Calculated properties

O2PbSn (space group P4mm, #99), free-standing 2D crystal, 1-layer | MACE-MPA-0 (machine-learned potential) (remark: doubtful: it includes the strain energy of another functional's geometry) | formation energy: -1.31 eV per atom
BiSbSe2Te, free-standing 2D crystal | r²SCAN (remark: doubtful: it includes the strain energy of another functional's geometry) | formation energy: -0.26 eV per atom